Al4PAs3 in I-42m was studied in HSE06 hybrid DFT, where its calculated width of the largest electronic gap close to EF equals 2.014 eV and its calculated ε(lowest unoccupied) − ε(highest occupied) equals 2.014 eV.
An iodine-on-selenium substitution (I_Se) (site 2 of 3) in AgLa3Se7Sn in P6_3 (1 out of 14) was studied in M08-SO (remark: doubtful: the run may have ended in a false, metastable or unconverged electronic or spin state), where its calculated width of the largest electronic gap close to EF equals 1.466 eV, its calculated ε(lowest unoccupied) − ε(highest occupied) equals 0.000 eV, its total spin magnetic moment of the cell equals 0.000 μ_B and its maximum site-projected spin moment equals 0.000 μ_B.
Within SCAN, a neutral phosphorus-on-indium antisite defect (P_In) in Al2GaInP4 in P222_1 (simulation box of 32 atoms) is found to have a calculated width of the largest electronic gap close to EF of 0.466 eV and a calculated ε(lowest unoccupied) − ε(highest occupied) of 0.000 eV.
Within HSE06 hybrid DFT, a neutral iridium interstitial (Ir_i) in F6Fr3Ir in Fm-3m (simulation box of 30 atoms) (remark: doubtful) is found to have a calculated width of the largest electronic gap close to EF of 1.839 eV.
In experiments on undoped SiC (4H, P63mc), the band gap is 3.23 eV (indirect). Within HSE06 hybrid DFT, a rhodium-on-silicon substitution (Rh_Si) (site 2 of 2) in 4H-silicon carbide in P6_3mc (1 out of 16) (remark: doubtful) is found to have a calculated width of the largest electronic gap close to EF of 1.050 eV, a total spin magnetic moment of the cell of 0.500 μ_B and a maximum site-projected spin moment of 0.241 μ_B.
A cadmium-on-silver substitution (Cd_Ag) in Ag3S3SeV in R3m (1 out of 12) was studied in r²SCAN+rVV10, where its calculated width of the largest electronic gap close to EF equals 0.372 eV and its calculated ε(lowest unoccupied) − ε(highest occupied) equals 0.372 eV.
A sulfur-on-phosphorus substitution (S_P) (site 2 of 2) in CsH3O6P2 in P-1 (1 out of 4) was studied in r2SCAN meta-GGA, where its calculated width of the largest electronic gap close to EF equals 2.380 eV and its calculated ε(lowest unoccupied) − ε(highest occupied) equals 1.778 eV.
Within HSE06 hybrid DFT, a neutral Mn-on-W antisite (site 1 of 2) in Mn3WO6 in R-3 (40-atom cell) (remark: not the ground state) is found to have a calculated width of the largest electronic gap close to EF of 0.736 eV, a calculated ε(lowest unoccupied) − ε(highest occupied) of 0.517 eV, a total spin magnetic moment of the cell of 61 μ_B and a maximum site-projected spin moment of 4.321 μ_B.